DFT results

## Ta3VN4 in P-6m2, (11-20) surface, 7.2 Å film
r2SCAN results
remark: doubtful
E_surf: 3.13 J/m^2

## GaInP₂(112̄0) surface in P3m1, 6.0 Å film
HSE06@PBE results
ionization energy: 5.95 eV

## TaMo3Se6Te2 in P-6m2, Bi substituting for Mo (site 1 of 2), 1 in 12
r²SCAN+D3(BJ) results
remark: doubtful: the cells may differ in a second way, such as a distortion that only some of them made, so their differences needn't come from the stated change
N(E) within ~0.4 eV of EF: 0.349 states/eV per atom

## Nb₃Ti₃Zr(001) surface in P2₁/m, 14.6 Å film
PBEsol results
electron work function: 3.41 eV

## Al₂NiRu₂(110) surface in I4mm, 4.2 Å film
PBEsol results
E_surf: 2.28 J/m^2

## CHf₃N₄Zr₂ in C2/m, Pb atom occupying a Zr lattice site, 1 in 6
LDA results
N(E) within ~0.4 eV of EF: 0.277 states/eV per atom

## N₂Ru in Pnnm, Br atom occupying a N lattice site, 1 in 16
BEEF-vdW results
remark: doubtful: it includes the strain energy of another functional's geometry
substitutional energy: 2.41 eV

## C₄MoSi₃ in Fmm2
HSE06 results
net spin moment: 0.25 μB/atom

## GeBiTe3 in P-31m, Pb substituting for Bi, 1 in 6
r²SCAN+D3(BJ) results
unit-cell parameter a: 7.345 Å
unit-cell edge length c: 7.377 Å
average distance from the dopant site to its 6 nearest neighbors: 3.215 Å
change in average atomic volume: -1.330 %

## BrIPb in P6̄2m
r2SCAN results
electron band mass: 0.28 m₀

## zinc blende SZn in F4̄3m, Re atom occupying a Zn lattice site, 1 in 16
PBEsol results
substitutional energy: 4.86 eV

## α-cristobalite O₂Si, vanadium atom occupying a Si lattice site, 1 in 8
r2SCAN results
total spin magnetic moment of the cell: 1 Bohr magnetons
largest atomic spin magnetic moment: 0.803 Bohr magnetons